Computed values

amorphous InGaZnO4 (cooled at 3 K/ps), In atom (with a share of the trapped electrons; neighbours O at 2.10, 2.25, 2.42 and 2.45 Å; nearest metal Ga at 2.66 Å; 3.48 Å from the defect) at interstitial H (charge -1; as a hydroxyl; nearest metals Ga at 2.4 Å, Zn at 2.5 Å, Zn at 2.9 Å, Zn at 2.9 Å and Ga at 3.1 Å) by r2SCAN ΔSCF (remark: not checked against measurements; a learned potential made the glass; metals trap two of the electrons, and in HSE06 such forms are almost never as stable as charge +1; without the cell's charged background, about 0.2 eV higher per unit of positive charge) -> In 3d binding energy relative to the average for indium in the defect-free film -0.43 eV